Task: estimate the DFT (r2SCAN) result for 1/6[-1-12](111) slip in CNb [Fm-3m, No. 225] (remark: not checked against measurements).
Answer: γus (normal relaxation only) 1632 mJ/m², fractional slip displacement at the energy maximum, relaxed only along the plane normal 0.55, ideal shear strength (atoms relaxed only normal to the slip plane) 24.97 GPa and GSFE at full slip (normal relaxation only) 768 mJ/m²

Task: estimate the DFT (r2SCAN) result for slip by 1/3[2-1-10] on (0001) in SiC [P63mc] (4H polytype, in the shuffle set, under 3% tensile strain along the plane's normal, counting the work against that constant stress) (remark: not checked against measurements).
Answer: γus (normal relaxation only) 4065 mJ/m², fractional slip displacement at the energy maximum, relaxed only along the plane normal 0.5 and ideal shear strength (atoms relaxed only normal to the slip plane) 42.31 GPa